Q: What does PBEsol on HSE06 geometries give for a Ca dopant on an Al site neighboring a C dopant on an Al site in α-Al2O3 (R-3c) (charge -3, spin 1/2, about C1 symmetry, nucleus: Al with 3 O at 1.77 to 1.86 Å and 1 C at 2.04 Å, 2.04 Å from the atom with the most spin)?
A: The local spin population from Voronoi analysis is 0.015 electrons.